First-principles data

crystal & space group & functional & result \\
\hline
orthorhombic VW$_4$Mo$_3$ & Immm & r²SCAN & interband ε2 (0.5 eV) 23; interband ε2 (0.75 eV) 24; interband ε2 (1 eV) 28; interband ε2 (1.25 eV) 32; interband ε2 (1.5 eV) 32; interband ε2 (2 eV) 26 \\
monoclinic Sr$_2$AlSn & P2$_1$/m & r²SCAN & interband ε2 (0.5 eV) 3.4; interband ε2 (0.75 eV) 7.1; interband ε2 (1 eV) 8.5; interband ε2 (1.25 eV) 13; interband ε2 (1.5 eV) 14; interband ε2 (2 eV) 15 \\
orthorhombic TiNbMo$_4$ & Cmmm & r²SCAN & interband ε2 (3 eV) 21; interband ε2 (5 eV) 18 \\
Rh4In3Sn & I4/mmm & r²SCAN & interband ε2 (0.5 eV) 24; interband ε2 (0.75 eV) 14; interband ε2 (1 eV) 14; interband ε2 (1.25 eV) 13; interband ε2 (1.5 eV) 12; interband ε2 (2 eV) 14 \\
La3Ni2PtSn3 & P-62m & r²SCAN & interband ε2 (0.5 eV) 15; interband ε2 (0.75 eV) 16; interband ε2 (1 eV) 25; interband ε2 (1.25 eV) 29; interband ε2 (1.5 eV) 30; interband ε2 (2 eV) 24 \\
trigonal Mg$_2$Zn$_6$Ga & P$\bar{3}$m1 & r²SCAN & interband ε2 (0.5 eV) 89; interband ε2 (0.75 eV) 63; interband ε2 (1 eV) 79; interband ε2 (1.25 eV) 64; interband ε2 (1.5 eV) 72; interband ε2 (2 eV) 39 \\
monoclinic Cu$_5$Ga & C2/m & r²SCAN & interband ε2 (3 eV) 9.9; interband ε2 (5 eV) 6.7 \\
monoclinic LaPt$_2$Sn$_2$ & P2$_1$/m & r²SCAN & interband ε2 (0.5 eV) 59; interband ε2 (0.75 eV) 47; interband ε2 (1 eV) 32; interband ε2 (1.25 eV) 26; interband ε2 (1.5 eV) 19; interband ε2 (2 eV) 15 \\